Calculated properties

According to DFT-PBEsol, barium aluminum niobate (Ba2AlNbO6) (space group P4/mmm, No. 123) (remark: doubtful) has a mean electronic relative permittivity of 5.334 and a long-wavelength refractive index (mean over directions) of 2.310.
At the OFR2 level, BaZnGe (space group P-6m2, No. 187) shows a density of states within about 0.2 eV of the Fermi level of 0.448 states/eV per atom and a mean Fermi velocity of 1.929 10⁵ m/s.
At the GAM level, antiperovskite Ca3SnO ([111] axis strained uniaxially by -3%) shows a lowest optical phonon at the zone centre (negative if imaginary) of 124.0 cm⁻¹.
At the rev-vdW-DF2 level, ZrPt2S4Se2 (space group Cm, No. 8) shows a shear modulus (Hill average) of 19.25 GPa, a Young's modulus (Hill average) of 49.91 GPa and a Poisson's ratio (Hill average) of 0.296.
At the DFT-PBEsol level, TiSi3C4 (space group P-4m2, No. 115) (under 16 GPa) shows a volume of 10.3 Å³ per atom.
According to DFT-HSE06, Sr2MgAs2 (space group Cmc21, No. 36) has a calculated smallest direct gap of 1.848 eV.
According to TASK, LaAgCdAs2 (space group P3m1) has an electron effective mass of 0.25 electron masses.
At the DFT-HSE06 level, ZnSi3 (space group P-6m2) shows a formation energy of 0.52 eV per atom.
At the HISS level, Cu2GaAlSeS3 (space group P1, No. 1) shows a volume of 19.4 Å³ per atom.
According to DFT-r2SCAN, Pb3Hf2SnO9 (space group P3m1, No. 156) (cell parameters taken from Pb3Hf2TiO9) has a calculated band gap of 3.51 eV.
According to PET-OMAD-S (machine-learned potential), LiScRhSb (space group F-43m, No. 216) has a shear modulus (Hill average) of 51.50 GPa, a Young's modulus (Hill average) of 133.9 GPa, an elastic constant C11 of 148.3 GPa, an elastic constant C12 of 93.70 GPa, an elastic constant C44 of 78.69 GPa and a Poisson's ratio (Hill average) of 0.300.
At the DFT-HSE06 level, HfSn2S4Se2 (space group P-3m1, No. 164) shows a calculated band gap of 1.53 eV.
At the DFT-HSE06 level, ScGa2AlN4 (space group P2/m, No. 10) (cell parameters taken from ScIn2AlN4) shows a calculated smallest direct gap of 2.097 eV.
At the DFT-PBEsol level, Ca4Mg4SeSTe6 (space group Pm, No. 6) shows a hole mass (harmonic mean over directions) of 0.361 m_e and a highest zone-centre vibration of the computed cell of 311.9 cm⁻¹.
According to WC, Ag5Si (space group Amm2, No. 38) has a calculated band gap of 0.00 eV.
At the vdW-DF level, La2YSnN (space group P4/mmm, No. 123) shows a density of states within about 0.2 eV of the Fermi level of 0.795 states/eV per atom.
According to BEEF-vdW, Pt5Se6Te4 (space group P3m1) (at 1 GPa) has a volume of 23.2 Å³ per atom.
According to DFT-PBEsol, InAl2N3 (space group P-3m1, No. 164) (under 6 GPa) has a calculated smallest direct gap of 3.127 eV.
According to PET-OMat-S+D3(BJ) (machine-learned potential), BiInSb2S6 (space group Cm, No. 8) (under 4 GPa) has a volume of 22.0 Å³ per atom.
According to DFT (LDA), La3Sn2Ga (space group P-3m1, No. 164) has a density of states within about 0.2 eV of the Fermi level of 0.786 states/eV per atom.
According to PET-OMAD-S (machine-learned potential), ordered AlAs0.6Sb0.4 (space group R3m, No. 160) (remark: without LO-TO splitting) has a highest zone-center phonon of 358 cm⁻¹.
According to HSE06+D3(BJ), MgSnS3 (space group R-3, No. 148) has a volume of 20.1 Å³ per atom.
At the DFT (LDA) level, ScCoFeGe2 (space group I-4m2) shows a volume of 14.1 Å³ per atom.
According to DFT-r2SCAN, MoAs2 (space group C2/m) (+1.6% biaxial strain in the (001) plane, other dimensions held) has a density of states within about 0.2 eV of the Fermi level of 0.372 states/eV per atom, an energy relative to the unstrained cell of 8.975 meV/atom and a mean in-plane stress, positive in tension of 5.011 GPa.
At the DFT-HSE06 level, ordered Be2Zr0.5Ti0.5 (space group Immm, No. 71) (biaxial ε∥ = -0.5%, (001) plane) (remark: without LO-TO splitting) shows a highest zone-center phonon of 627 cm⁻¹.
According to DFT-HSE06, RuRh3 (space group Pmmm, No. 47) (remark: doubtful: it includes the strain energy of another functional's geometry) has a formation energy of 0.02 eV per atom.
According to DFT-PBEsol, AlInO3 (space group P63/mmc) (remark: without LO-TO splitting) has a highest zone-center phonon of 757 cm⁻¹.
According to DFT-PBEsol, CdN6 (space group C2) (+2.4% uniaxial strain along [100], other dimensions held) has a static dielectric constant of 7.9.
At the DFT-PBEsol level, MoNi6Zn (space group P4/mmm, No. 123) shows a volume of 11.2 Å³ per atom.
According to HISS, TaV5W2 (space group I4/mmm, No. 139) has a calculated band gap of 0.00 eV.
According to DFT-r2SCAN, BaNiSn3 (space group I4mm, No. 107) (biaxial ε∥ = -1%, (001) plane) (remark: without LO-TO splitting) has a highest zone-center phonon of 193 cm⁻¹.
At the PET-OMat-S (machine-learned potential) level, antiperovskite Co3CuN (remark: without LO-TO splitting) shows a highest zone-center phonon of 581 cm⁻¹.